Calculated properties

DFT-r2SCAN gives migration of the I interstitial in iridium oxide [P42/mnm] (I surrounded by 5 O and 2 Ir at the rate-determining saddle point for three-dimensional diffusion) a vibrational energy ħω of I in the fixed host (lower of two modes across the path) of 16 meV and a vibrational energy ħω of I in the fixed host (higher of two modes across the path) of 25 meV.